crystal  symmetry  system  functional  remark  result
CoCl$_2$ (10-14) with one CoCl$_2$ unit added  -  reaction Co* + 2 Cl* + CH3CN(g) → CoCl2(CH3CN)(g) at the added Co atom (originally bonded to 4 Cl), 1.49 nm^2 surface supercell  RPBE//r2SCAN+rVV10  not checked against measurements; its electronic state is in doubt  energy change of the overall reaction per etched atom -0.38 eV
reaction ZrCpCl3* → Zr(cyclo[CCHCHCHCH])Cl3* + H* on Al-terminated D023-ZrAl3(110)  -  -  rev-vdW-DF2  this method puts whole depositions too far uphill  energy change of the surface reaction, each species adsorbed on its own -0.26 eV
wurtzite GaN co-doped with Be (8.33% of cation sites) and Hf (8.33% of cation sites)  -  no applied stress, one SQS realization with cell contents Ga$_{40}$Be$_4$Hf$_4$N$_{48}$  GGA-PBEsol  not checked against measurements  unit-cell parameter a 3.189 Å; cell length c 5.155 Å
gas-phase dissociative electron attachment e⁻ + Mg(NH2)(OtBu) → Mg(NH2)⁻ + OtBu  -  -  CCSD(T)//ωB97X-D3(BJ)  not checked against measurements  thermodynamic energy threshold E$_{thr}$ at 0 K 3.26 eV
am-InGaZnO$_4$ with a surface OH concentration of 6.9 per nm²  -  Al atom (in C2H5Al; bonded to C, and to 3 O of the surface) of the adsorbed product of the step O-H* + O-AlEt2* → (O)2AlEt* + C2H6 (earlier: AlEt3 monomer binds at O-H and loses Et as C2H6), coverage = 0.86/nm2  HSE06 ΔSCF on r2SCAN+rVV10 geometries  its lab check passed, but had no case like this; one small patch, and a learned potential made the glass; the surface is metastable, as it has a lower form; its calibration, in a metal, may not carry over; the product may have lower forms  E$_B$(Al 2p3/2) (adsorbate-free surface E$_{vac}$ = 0, calibrated to one experimental line) 77.97 eV
ordered Hf$_{0.5}$Zr$_{0.5}$O$_2$  No. 7  yttrium incorporated on the zirconium sublattice next to tantalum incorporated on the hafnium sublattice, polar orthorhombic phase, Hf and Zr in alternate (001) planes, charge -1, spin 1/2, about C1 symmetry, nucleus: Hf with 7 O at 2.05 to 2.28 Å, 3.79 Å from the atom with the most spin  DD-PBE0 on HSE06 geometries  -  Voronoi spin population of the atom 0.004 electrons
bixbyite indium(III) oxide  No. 206  cadmium incorporated on the indium sublattice, charge 0, spin 1/2, on the In site with 6 O at a mean 2.19 Å, about C2 symmetry, nucleus: Cd with 6 O at 2.14 to 2.35 Å, part of the defect, 2.14 Å from the atom with the most spin  DD-PBE0 on HSE06 geometries  -  Voronoi spin population of the atom 0.091 electrons
amorphous In-Ga-Zn oxide (In:Ga:Zn = 1:1:4)  -  O atom (bonded to 1 In, 1 Ga and 1 Zn; to 1 In, 1 Ga and 2 Zn without the defect; 3.19 Å from the defect) at an O vacancy with one H 3.0 Å away (charge -1; as H on metal; the missing O was bonded to 1 In and 2 Zn; the metals nearest to the vacant site are In at 1.5 Å, Zn at 1.7 Å, Zn at 2.6 Å, Ga at 3.1 Å and Zn at 3.1 Å)  r²SCAN  such values missed their lab check; a learned potential made the glass; metals trap two of the electrons, and in HSE06 such forms are almost never as stable as charge +1  ¹⁷O C_Q 3.56 MHz; quadrupole asymmetry parameter η 0.84
gaseous SiMe2(SMe)  -  name: (methanethiolato)dimethylsilicon  binary-encounter-Bethe (BEB) theory on G0W0 levels//ωB97X-D3(BJ)  not checked against measurements  σ$_{ion}$ (total, electron impact, 50 eV) 17.3 Å²; σ$_{ion}$ (total, electron impact, 70 eV) 17.6 Å²; σ$_{ion}$ (total, electron impact, 100 eV) 16.6 Å²; σ$_{ion}$ (total, electron impact, 200 eV) 12.6 Å²; σ$_{ion}$ (total, electron impact, 500 eV) 7.10 Å²; σ$_{ion}$ (total, electron impact, 1000 eV) 4.23 Å²
the reaction ScI3* → ScI2* + I* on Al/Sc-terminated Al3Sc(111) precovered with 10.3 Sc per nm²  -  1.16 nm² cell  RPBE//rev-vdW-DF2  an adsorbed state may be short-lived; it may split as it lands; the saddle has no imaginary mode on a rigid slab; may include the slab's own magnetism  energy barrier for the surface reaction from the adsorbed initial state 0.48 eV
NH2NH adsorbed on Ru(10-15) precovered with 2.2 tmm per nm²  -  1.35 nm² cell, tmm: trimethylenemethane  rev-vdW-DF2  the layer rearranges into a lower form than its reference; the search may have missed a lower arrangement of the layer  Bader net charge Q$_{ads}$ -0.32 e; work function change upon adsorption, ΔΦ -0.48 eV; harmonic ν$_{max}$ of the adsorbate 3351 1/cm
diamond cubic silicon  No. 227  substitutional indium impurity next to a substitutional gold impurity, charge -1, spin 1/2, about Cs symmetry, nucleus: Si with 3 Si at 2.33 to 2.36 Å and 1 In at 2.54 Å, 4.57 Å from the atom with the most spin, mean of 2 alike  r2SCAN on HSE06 geometries  -  Voronoi spin population of the atom 0.029 electrons
wurtzite Al$_{0.75}$Sc$_{0.25}$N:Hf with 6.25% cation-site substitution and 2.08% of cation sites vacant for charge compensation  -  biaxially strained (-1%) (0001) film, single Al$_{32}$Sc$_{12}$Hf$_3$N$_{48}$ SQS, coherent polarization reversal through the layered hexagonal phase  LDA  not checked against measurements  switching barrier E$_b$ 210.5 meV per formula unit; reaction energy of polarization switching, E$_{final}$ − E$_{initial}$, without dopant rearrangement 9.3 meV per formula unit; half of the polarisation reversal 2P_s along the c-axis 107.2 μC/cm²
reaction Rh(acac)(cod)* → Rh(cyclo[CH2CH2CHCHCH2CHCHCH])(acac)* + H* on Rh(211)  -  acac: acetylacetonate, cod: 1,5-cyclooctadiene  harmonic transition-state theory on rev-vdW-DF2  this method missed its lab check on barriers  log10 of the rate constant of the forward reaction in s⁻¹ at 200 °C 10.0; log10 of the rate constant of the forward reaction in s⁻¹ at 300 °C 10.5; log10 of the rate constant of the forward reaction in s⁻¹ at 400 °C 10.9
the first transition state in the aqueous cleavage of the Si-O bond of SiF-O at a bridgehead of the cage Si(OSiH2O)3SiH (a cluster model of SiO2) by H3PO4  -  3 further explicit waters, etchant at 1 mol/L, associative path; at this point: Si-O forms  B3LYP-D4/C-PCM  -  Si–O distance to the leaving group 1.650 Å; magnitude of the unstable-mode frequency 102 1/cm; silicon–oxygen separation along the forming bond 2.183 Å; forming bond–leaving group bond angle 83 °
Zn$_2$SnO$_4$ (zinc orthostannate)  No. 91  tungsten incorporated on the tin sublattice  r2SCAN with HSE06 band edges  a further charge may be stable  most positive thermodynamically stable charge state 2 e; lower limit of the stable charge states 0.00 e